DFT results

Task: estimate the HSE06 + Boltzmann transport with a constant mean free path result for orthorhombic ScNiGe [Pnma] (r2SCAN-optimized geometry with lattice parameters b < a < c) (remark: the same calculation in r2SCAN missed its lab check; so anisotropic that a polycrystal's value can lie far from the mean).
Answer: ordinary weak-field Hall coefficient at 295 K (negative if electron-like) (field along a) 3.62 ×10⁻¹⁰ m³/C, ordinary weak-field Hall coefficient at 295 K (negative if electron-like) (field along b) 2.68 ×10⁻¹⁰ m³/C, ordinary weak-field Hall coefficient at 295 K (negative if electron-like) (field along c) 1.72 ×10⁻¹⁰ m³/C and ordinary weak-field Hall coefficient at 295 K (negative if electron-like) (averaged over directions) 2.67 ×10⁻¹⁰ m³/C

Task: estimate the CCSD(T)//ωB97X-D3(BJ) result for the gas-phase dissociative electron attachment e⁻ + BMe2Br → BMeBr + CH3⁻ (remark: not checked against measurements).
Answer: thermochemical threshold energy at 0 K 4.38 eV

Q: What does r2SCAN on r2SCAN+rVV10 geometries give for intact adsorbed SiMe2(NMe2)2 on amorphous HfO2 with 6.7 OH per nm² (coverage 0.84 per nm²) (remark: one small patch, and a learned potential made the glass)?
A: The shift of the vacuum level by the adsorbate (relative to the adsorbate-free surface) is -0.33 eV.

Task: estimate the transition-state theory with Eckart tunneling on ωB97M-V//ωB97X-D3(BJ) result for the gas-phase addition MoO2(acac)2 + H2 → MoH(O)(acac)2(OH) (acac: acetylacetonate) (remark: not checked against measurements; may be far slower at low pressure).
Answer: log10 of the rate constant in cm³ molecule⁻¹ s⁻¹ (100 °C, high-pressure limit) -42.0, log10 of the rate constant in cm³ molecule⁻¹ s⁻¹ (200 °C, high-pressure limit) -36.0, log10 of the rate constant in cm³ molecule⁻¹ s⁻¹ (300 °C, high-pressure limit) -32.0 and log10 of the rate constant in cm³ molecule⁻¹ s⁻¹ (400 °C, high-pressure limit) -29.1

Q: What does r2SCAN+rVV10 give for SiH(NMe2)3 adsorbed on bare anatase TiO2(101) (coverage 0.86 per nm², reacted: its Si on 1 O, rearranged, and in the adsorbate 1 Si-H bond opened and 1 N-H bond formed) (remark: not checked against measurements; electrons probably enter the slab's conduction band, so it's sensitive to the cell and method; other products may be lower)?
A: The reactive adsorption energy from the gas (negative if exothermic) is -1.94 eV.

Q: What does rev-vdW-DF2//r2SCAN+rVV10 give for the reaction N-H* + MoCl5 → N-MoCl4* + HCl at a full inhibitor layer of benzoic acid (bound by PhCOOH + NH2* → C7H5O2* + NH3; 4.3 per nm²) on NH2/NH-terminated amorphous Si3N4 (4.3 NH2/nm², 4.3 NH/nm²) (cell footprint 1.16 nm²) (remark: not checked against measurements; a higher saddle may lie on the way; an unconfirmed saddle; its edge-sharing tetrahedra may be unusually reactive; one patch of a glass that a learned potential made; the slab has a lower form)?
A: The transition-state energy (relative to the separated reactants) is 2.03 eV, the activation barrier (from the adsorbed state) is 2.63 eV and the shift of the transition-state energy by the inhibitor (inhibited less uninhibited surface, each at its best site) is 2.87 eV.

Task: estimate the RPBE//rev-vdW-DF2 result for CH adsorbed on Ir(111) precovered with 16.5 Si per nm² (1.03 nm² cell) (remark: the same calculation in rev-vdW-DF2 missed its lab check on clean surfaces; the surface itself rearranges; the layer rearranges into a lower form than its reference; the layer has a lower arrangement that the search missed; the layer is metastable).
Answer: formation energy (against CH4(g) and H2(g)) 0.44 eV and change in adsorption energy from the clean surface (positive if weaker) -0.38 eV

Task: estimate the r2SCAN+rVV10 on rescaled rev-vdW-DF2 geometries result for atomic N on the Rh(100) surface (1.7 N atoms/nm², most stable site) (remark: the same calculation in rev-vdW-DF2 missed its lab check on pure metals).
Answer: adsorption energy (N taken from gaseous NH3 minus 3/2 H2, negative if exothermic) 0.31 eV

Task: estimate the transition-state theory on r2SCAN-D4//PBE0-D3(BJ) result for the gas-phase reaction Zr(nBu)Cl3 → ZrHCl3 + C4H8 (C4H8: 1-butene) (remark: not checked against measurements; the saddle lies below the separated products).
Answer: log10 of the high-pressure rate constant in s⁻¹ (200 °C) 0.6, log10 of the high-pressure rate constant in s⁻¹ (300 °C) 2.7 and log10 of the high-pressure rate constant in s⁻¹ (400 °C) 4.3

Q: What does r2SCAN+rVV10//rev-vdW-DF2 give for the reaction CH3OH(g) → 1/4 CO2(g) + 3/4 CH4(g) + 1/2 H2O(g) (remark: not checked against measurements)?
A: The electronic reaction energy is -0.70 eV, the reaction free energy with each gas at 1 bar (200 °C) is -1.01 eV, the reaction free energy with each gas at 1 bar (300 °C) is -1.06 eV and the reaction free energy with each gas at 1 bar (400 °C) is -1.11 eV.

Q: What does r2SCAN meta-GGA give for Si3Ge (P-4m2) with As on 3.12% of the Ge sites (3.8×10²⁰ cm⁻³) (ordered alloy, periodic array of neutral dopants, at the undoped r2SCAN lattice, site symmetry -42m) (remark: not checked against measurements)?
A: The mean nearest-neighbor distance of As is 2.434 Å, the displacement of As from the lattice site is 0.00 Å and the mean nearest-neighbor distance of the replaced atom in the undoped host is 2.396 Å.

Task: estimate the DD-RSH-CAM result for interstitial Mo in α-Al2O3 [R-3c] (remark: a lower state may be missing; less sure for a partly filled d or f shell; the host's gap may be too wide; this method missed its lab check).
Answer: transition level above valence band (-2/-4) 9.33 eV and transition level below conduction band (-2/-4) 0.65 eV